AgAu (P4/mmm), 3 + 3 superlattice
functional: EAM (force field)
V/N: 17 A^3/atom

CsKPtC2 (No. 13), 2/2 superlattice
functional: r2SCAN
electron band mass: 0.35 m_e

FeTeS (No. 31)
functional: MACE-MPA-0 (machine-learned potential)
remark: doubtful: it relaxed to a cell whose proportions differ from the given one's by over 8%
V/N: 17 A^3/atom

Sr2ZrTiO6 (No. 123), 1/1 superlattice
functional: PBE
hole effective mass (harmonic mean over directions): 1.348 m_e